[PET-OMat-S (machine-learned potential)] Zr6B3N2 (C2/m): enthalpy of formation = -0.99 eV atom⁻¹
[SevenNet-0 (machine-learned potential)] hexagonal Ga2S3, S-site Ge (Ge_{S}) (site 3 of 3), 1 in every 18 substituted: energy of substitution = 1.12 eV